Task: estimate the LDA result for NbTaSSe₃ (No. 156) (-1.5% equibiaxial strain in (0001)).
Answer: computed energy band gap 0.00 eV

Q: What does HSE06@PBE give for AlIn₃O₆ (No. 146)?
A: The computed energy band gap is 3.35 eV.

Task: estimate the HSE03 result for ScYN₂ (No. 123).
Answer: computed energy band gap 0.76 eV

Task: estimate the HSEsol result for Mo2VSnS8 (P-6m2).
Answer: computed energy band gap 0.00 eV

Q: What does PBE0 give for Zn₅CdO₆ (No. 156) (at a pressure of 16 GPa)?
A: The computed energy band gap is 2.34 eV.

Q: What does LDA give for cubic perovskite TaSrO₃?
A: The computed energy band gap is 0.00 eV.

Q: What does LDA give for Al2AsN (P4/mmm)?
A: The computed energy band gap is 0.00 eV.

Task: estimate the AM05 result for AgHfGe (No. 189) (at a pressure of 2 GPa).
Answer: computed energy band gap 0.00 eV

Task: estimate the r²SCAN+D3(BJ)-ATM result for InGaTe2 (P-6m2).
Answer: computed energy band gap 0.68 eV

Q: What does GW (G0W0 from LDA) give for MoWSe₃Te (No. 156) (remark: doubtful)?
A: The computed energy band gap is 0.94 eV.

Task: estimate the HSEsol result for Al₂InSc₃N₆ (No. 156) (at a pressure of 4 GPa).
Answer: computed energy band gap 1.55 eV

Task: estimate the PBE result for rock-salt ScN (keeping the HfN lattice) (remark: doubtful: the gap is so narrow that the bands may be crossed or inverted).
Answer: computed energy band gap 0.04 eV
In the lab, unstrained ScN (Fm-3m) shows a band gap of 0.9 eV.

Q: What does PBE give for Cd₂AgCCl (No. 123) ([100]–[001] shear strain: +2.25%)?
A: The computed energy band gap is 0.68 eV.

Task: estimate the r²SCAN+rVV10 result for PbSe (No. 63).
Answer: computed energy band gap 1.09 eV
Experimentally, PbSe (phase not stated) has a band gap of 0.27 eV (bulk).

Task: estimate the HSE06 result for Al₄P₃N (No. 215).
Answer: computed energy band gap 1.32 eV

Q: What does PBE give for Sn₂Lu₂O₇ (No. 227)?
A: The computed energy band gap is 2.86 eV.